DFT results

Si dangling bond (backed by three O) with added O near the interface of SiO2 on Si0.75Ge0.25(110) strained to Si, 4.3 Å into the amorphous SiO2 from interface 2 | HSE06 (remark: one site in one model; the site was built around H, so may be tight; a lower structure may be missing; not checked against measurements) | energy of reaction for passivation, with the atomic chemical potential fixed by O2 molecules and EF at the centre of the Si0.75Ge0.25 band gap (negative if energy is released): -2.84 eV | passivation reaction energy (negative if exothermic) from H2O, releasing H2 (Fermi level at mid-gap of Si0.75Ge0.25): -0.23 eV
O2(ads) → 2 O(ads) on the Ir(111) surface with a preadsorbed Me-amd coverage of 2.5 nm⁻², 1.61 nm² cell, Me-amd: N,N'-dimethylacetamidinate | r²SCAN+rVV10//rev-vdW-DF2 (remark: the same calculation in rev-vdW-DF2 missed its lab check on clean surfaces' barriers) | Ea of the reverse step, with the products adsorbed apart as the reference: 2.47 eV
ruthenium (10-10) surface, bare before adsorption, with 6.5 × 10¹⁴ I atoms/cm² adsorbed, reaction 1/2 I2(g) → I(surface), 0.92 nm² cell | RPBE//r²SCAN+rVV10 (remark: r2SCAN+rVV10 missed its lab check; its electronic state is in doubt; r2SCAN+rVV10's magnetism here may be an artefact) | coverage-averaged reaction energy, 0 → this coverage: -1.60 eV | average reaction energy from 4.4 per nm² to this coverage: -1.00 eV
a single Cr adatom on bare monoclinic ZrO2(-111) | HSE06+D3(BJ)//r²SCAN+rVV10 (remark: the same calculation in r2SCAN+rVV10 missed its lab check on metal adatoms) | ΔE_ads from the free atom (negative = exothermic): -1.299 eV